Q: What does DFT-r2SCAN give for Mo$_4$BaO$_8$ [P$\bar{1}$, No. 2]?
A: The net spin moment is 0.00 μB per atom.

Task: estimate the r2SCAN+rVV10 result for AlCaLiN$_2$ [P2$_1$/c, No. 14].
Answer: net spin moment 0.00 μB per atom

Q: What does DFT-r2SCAN give for BiMgCs [P2$_1$3, No. 198]?
A: The net spin moment is 0.00 μB per atom.

Task: estimate the DFT-HSE06 result for Al$_3$MnSb$_3$Se [R3m, No. 160].
Answer: net spin moment 0.00 μB per atom

Task: estimate the DFT-r2SCAN result for Au$_2$MgO$_4$ [C2/c, No. 15].
Answer: net spin moment 0.00 μB per atom

Q: What does DFT-r2SCAN give for Sc$_{12}$ZnN$_{13}$ [I4/m, No. 87]?
A: The net spin moment is 0.02 μB per atom.

Task: estimate the DFT-r2SCAN result for GaBa$_2$LiP$_2$H$_2$ [P$\bar{4}$m2, No. 115].
Answer: net spin moment 0.00 μB per atom

Task: estimate the r2SCAN+rVV10 result for InPb$_2$Ba$_4$TlO$_{12}$ [R$\bar{3}$, No. 148].
Answer: net spin moment 0.00 μB per atom

Q: What does DFT-r2SCAN give for MgSrOTe [P6$_3$mc, No. 186]?
A: The net spin moment is 0.00 μB per atom.

Task: estimate the DFT-PBEsol result for La2Nb3O9 [Imma].
Answer: net spin moment 0.00 μB per atom

Task: estimate the r2SCAN+rVV10 result for MoIn$_3$S$_2$ [P$\bar{6}$m2, No. 187].
Answer: net spin moment 0.00 μB per atom

Q: What does DFT-PBEsol give for Zr$_2$ScN$_3$ [P$\bar{3}$m1, No. 164]?
A: The net spin moment is 0.00 μB per atom.

Task: estimate the r2SCAN+rVV10 result for InCa$_2$Sb$_{13}$ [Fm$\bar{3}$m, No. 225].
Answer: net spin moment 0.00 μB per atom

Q: What does r2SCAN+rVV10 give for GaZnNOF$_6$ [Pnma, No. 62]?
A: The net spin moment is 0.00 μB per atom.

Task: estimate the DFT-r2SCAN result for GaMo2ReO8 [Cm].
Answer: net spin moment 0.00 μB per atom

Q: What does rev-vdW-DF2 give for Ag$_8$BrCl [P4/nmm, No. 129]?
A: The net spin moment is 0.00 μB per atom.

Q: What does DFT-r2SCAN give for AgBO2 [Cc]?
A: The net spin moment is 0.00 μB per atom.

Task: estimate the r2SCAN+rVV10 result for CsSmHgTe3 [Cmcm] (remark: 4f moments left out).
Answer: net spin moment 0.00 μB per atom

Task: estimate the DFT-r2SCAN result for Sn$_4$NaAs$_3$ [R$\bar{3}$m, No. 166].
Answer: net spin moment 0.00 μB per atom

Task: estimate the r2SCAN0 result for sodium holmium fluoride [C2/m, No. 12] (remark: 4f moments left out).
Answer: net spin moment 0.00 μB per atom

Q: What does DFT-r2SCAN give for GaGeP [P3m1]?
A: The net spin moment is 0.00 μB per atom.

Task: estimate the DFT-r2SCAN result for silver tetrathiophosphate [Pmn2$_1$, No. 31].
Answer: net spin moment 0.00 μB per atom

Task: estimate the DFT-HSE06 result for CsB$_6$As$_5$ [C2/m, No. 12].
Answer: net spin moment 0.00 μB per atom

Q: What does DFT-r2SCAN give for dicobalt silicide [Fm$\bar{3}$m, No. 225] (remark: the magnetic order is undecided)?
A: The net spin moment is 0.00 μB per atom.

Task: estimate the DFT-PBEsol result for Y$_2$LaCaTe$_4$ [P4/mmm, No. 123].
Answer: net spin moment 0.00 μB per atom

Q: What does DFT-r2SCAN give for WMgNa$_4$O$_6$ [C2, No. 5]?
A: The net spin moment is 0.00 μB per atom.

Task: estimate the DFT-r2SCAN result for TlZn2AuTe4 [I-42m].
Answer: net spin moment 0.00 μB per atom

Task: estimate the r2SCAN+rVV10 result for GaMgSiAs$_3$ [Cc, No. 9].
Answer: net spin moment 0.00 μB per atom

Q: What does DFT-r2SCAN give for Cd$_2$Si$_2$As$_3$P [C2, No. 5]?
A: The net spin moment is 0.00 μB per atom.

Task: estimate the DFT-r2SCAN result for InGaAl2Bi3As [Pmm2].
Answer: net spin moment 0.00 μB per atom

Q: What does DFT-HSE06 give for GaCuGe$_2$P$_4$ [I$\bar{4}$2m, No. 121]?
A: The net spin moment is 0.00 μB per atom.

Task: estimate the r2SCAN+rVV10 result for MgRuAlB6 [Pbam].
Answer: net spin moment 0.00 μB per atom